Calculated properties

Calculations on an added Zn atom in a-Zn$_2$SiO$_4$ (Fermi level at mid-gap) with r²SCAN+rVV10 on r²SCAN geometries (remark: not checked against measurements; a learned potential made the glass) yield a preferred charge state of 2 e.

With HSE06 on r²SCAN geometries, we obtain for an extra Mg atom in amorphous CaMgSi2O6 (Fermi level at mid-gap) (remark: not checked against measurements; a learned potential made the glass) a preferred charge state of 2 e.

Calculations on an Ti-atom interstitial in amorphous SiCN:H film material with hydrogen concentration of 21 at.% (Fermi level at mid-gap) with r²SCAN+rVV10 on r²SCAN geometries (remark: not checked against measurements; the glass is a bond-switching model; no lower charge was tried; the guest binds to a flaw of the glass in some cells) yield a preferred charge state of 0.00 e.

With HSE06 on r²SCAN geometries, we obtain for Se on As's site at the Ga core of the Lomer edge dislocation in GaAs (F-43m) (Burgers vector 1/2⟨110⟩, line along ⟨110⟩, glide plane (001), core structure: 5/7 ring, one defect per 16.0 Å of line) (remark: not checked against measurements; the crystal between the cell's cores is strongly sheared) a thermodynamically stable defect charge state at the core, E$_F$ at 47% of the band gap above the VBM of 1 e and a most stable charge state in the bulk with the Fermi level 47% of the way up the gap of 1 e.

With HSE06 on r²SCAN geometries, we obtain for Li interstitial at the Si core of the vacancy-type Frank partial in SiC (No. 186) (4H polytype, Burgers vector 1/4[0001], line along ⟨11-20⟩, fault plane (0001), lowest core structure found, one defect per 12.3 Å of line) (remark: not checked against measurements) a stable q (core site, E$_F$ − E$_V$ = E$_g$/2) of 1 e, a most stable charge state in the bulk with the Fermi level at mid-gap of 1 e and a +1/0 charge-state transition energy at the dislocation core, referenced to the bulk valence band edge of 2.23 eV.

Calculations on selenium on the nitrogen sublattice at a threading screw dislocation with b = [0001] in GaN (No. 186) (Burgers vector [0001], line along [0001], lowest core structure found, one defect per 10.4 Å of line) with HSE06 on r²SCAN geometries (remark: not checked against measurements) yield a stable q (core site, E$_F$ − E$_V$ = E$_g$/2) of 1 e, a most stable charge state in the bulk with the Fermi level at mid-gap of 1 e and a +1/-1 charge-state transition energy at the dislocation core, referenced to the bulk valence band edge of 2.53 eV.

Calculations on O interstitial at the vacancy-type Frank partial in Si (No. 227) (Burgers vector 1/3⟨111⟩, line along ⟨110⟩, fault plane (111), core structure: 5/7 ring, with every atom fourfold, one defect per 15.4 Å of line) with HSE06 on r²SCAN geometries (remark: not checked against measurements) yield a stable q (core site, E$_F$ − E$_V$ = E$_g$/2) of 0.00 e and a most stable charge state in the bulk with the Fermi level at mid-gap of 0.00 e.

With HSE06 on r²SCAN geometries, we obtain for Co substituting for Al at an a-type threading edge dislocation (TED) in AlN (No. 186) (Burgers vector 1/3⟨11-20⟩, line along [0001], glide plane (1-100), core structure: 4 ring, one defect per 10.0 Å of line) (remark: not checked against measurements) a stable q (core site, E$_F$ − E$_V$ = E$_g$/2) of -1 e, a most stable charge state in the bulk with the Fermi level at mid-gap of -1 e, a +1/0 charge-state transition energy at the dislocation core, referenced to the bulk valence band edge of 0.73 eV, a 0/-1 charge-state transition energy at the dislocation core, referenced to the bulk valence band edge of 2.06 eV, a charge transition level ε(+1/0) in the bulk, relative to the VBM of 0.56 eV and a charge transition level ε(0/-1) in the bulk, relative to the VBM of 2.11 eV.

With DD-PBE0 on r²SCAN geometries, we obtain for an added Mg atom in a-SnO$_2$ (Fermi level at mid-gap) (remark: not checked against measurements; a learned potential made the glass) a preferred charge state of 2 e.

Calculations on substitutional Ti on the C site at the 30° Shockley partial dislocation in C (No. 227) (Burgers vector 1/6⟨112⟩, line along ⟨110⟩, glide plane (111), core structure: glide set, with its core atoms paired along the line, one defect per 10.1 Å of line) with HSE06 on r²SCAN geometries (remark: not checked against measurements) yield a stable q (core site, E$_F$ − E$_V$ = E$_g$/2) of 0.00 e, a most stable charge state in the bulk with the Fermi level at mid-gap of 0.00 e, a 0/-1 charge-state transition energy at the dislocation core, referenced to the bulk valence band edge of 3.87 eV, a -1/-2 charge-state transition energy at the dislocation core, referenced to the bulk valence band edge of 4.42 eV and a charge transition level ε(0/-1) in the bulk, relative to the VBM of 4.20 eV.

Calculations on an added Zn atom in a-SnO$_2$ (Fermi level at mid-gap) with DD-PBE0 on r²SCAN geometries (remark: not checked against measurements; a learned potential made the glass) yield a preferred charge state of 2 e.

Calculations on Cd_B substitutional defect at a 90° Shockley partial with B core in BAs (No. 216) (Burgers vector 1/6⟨112⟩, line along ⟨110⟩, glide plane (111), core structure: glide set, with the double-period reconstruction, one defect per 13.5 Å of line) with HSE06 on r²SCAN geometries (remark: not checked against measurements) yield a stable q (core site, E$_F$ − E$_V$ = E$_g$/2) of 0.00 e, a most stable charge state in the bulk with the Fermi level at mid-gap of -1 e, a +1/0 charge-state transition energy at the dislocation core, referenced to the bulk valence band edge of 0.51 eV and a charge transition level ε(0/-1) in the bulk, relative to the VBM of 0.25 eV.

Calculations on an extra K atom in amorphous ZnSnO3 (Fermi level at mid-gap) with r²SCAN+rVV10 on r²SCAN geometries (remark: not checked against measurements; a learned potential made the glass) yield a preferred charge state of 1 e.

With HSE06 on r²SCAN geometries, we obtain for Ge on Sb's site at the Ga core of the 90° Shockley partial in GaSb (F-43m) (Burgers vector 1/6⟨112⟩, line along ⟨110⟩, glide plane (111), core structure: glide set, with the double-period reconstruction, one defect per 17.3 Å of line) (remark: not checked against measurements; an electronic state is unsure) a stable q (core site, E$_F$ − E$_V$ = E$_g$/2) of -1 e and a most stable charge state in the bulk with the Fermi level at mid-gap of -1 e.

Calculations on an added Tl atom in a-Al$_2$O$_3$ (Fermi level at mid-gap) with r²SCAN+rVV10 on r²SCAN geometries (remark: not checked against measurements; a learned potential made the glass) yield a preferred charge state of 1 e.

Calculations on an additional Mn atom in porous low-k organosilicate (SiCOH) containing two CH3 groups for every three Si (Fermi level at mid-gap) with HSE06 on r²SCAN geometries (remark: not checked against measurements; the glass is a bond-switching model; a higher charge may be more stable; no lower charge was tried) yield a preferred charge state of 1 e.

Calculations on an added Mg atom in a-ZrO$_2$ (Fermi level at mid-gap) with r²SCAN (remark: not checked against measurements; a learned potential made the glass) yield a preferred charge state of 2 e.

Calculations on an extra Pb atom in hydrogenated amorphous silicon nitride (SiN:H) with 20% H (Fermi level at mid-gap) with r²SCAN+rVV10 on r²SCAN geometries (remark: not checked against measurements; the glass is a bond-switching model; no lower charge was tried; the guest binds to a flaw of the glass in some cells) yield a preferred charge state of 0.00 e.

With PBEsol on r²SCAN geometries, we obtain for an added In atom in a-Zn$_2$SiO$_4$ (Fermi level at mid-gap) (remark: not checked against measurements; a learned potential made the glass) a preferred charge state of 3 e.

Calculations on interstitial Sc in organosilicate glass (SiCOH) with a CH3/Si ratio of 2/3 (Fermi level at mid-gap) with PBEsol on r²SCAN geometries (remark: not checked against measurements; the glass is a bond-switching model; a higher charge may be more stable) yield a preferred charge state of 1 e.

Calculations on Fe interstitial in hydrogenated amorphous silicon nitride (a-SiN:H, 20 at.% H) (Fermi level at mid-gap) with r²SCAN (remark: not checked against measurements; the glass is a bond-switching model; no lower charge was tried; the guest binds to a flaw of the glass in some cells) yield a preferred charge state of 0.00 e.

With r²SCAN+rVV10 on r²SCAN geometries, we obtain for an added Ru atom in a-WO$_3$ (Fermi level at mid-gap) (remark: not checked against measurements; a learned potential made the glass) a preferred charge state of 3 e.

With HSE06 on r²SCAN geometries, we obtain for an extra Ir atom in amorphous ZnSnO3 (Fermi level at mid-gap) (remark: not checked against measurements; a learned potential made the glass) a preferred charge state of 3 e.

With HSE06 on r²SCAN geometries, we obtain for an added Ga atom in a-LaAlO$_3$ (Fermi level at mid-gap) (remark: not checked against measurements; a learned potential made the glass) a preferred charge state of 3 e.